Calculated properties

Q: What does PBE0 give for a defect pair of tin at the gallium position and aluminum at the gallium position (Sn_Ga–Al_Ga) in beta-Ga2O3?
A: The E_bind for (Al_Ga–Sn_Ga)^{•} from Al_Ga^{×} + Sn_Ga^{•} (> 0 is attractive) is 0.01 eV.

Q: What does DFT (r2SCAN) give for hexagonal scandium chromium carbide (ScCrC2) (P63/mmc)?
A: The mean atomic volume is 10 Å^3/atom.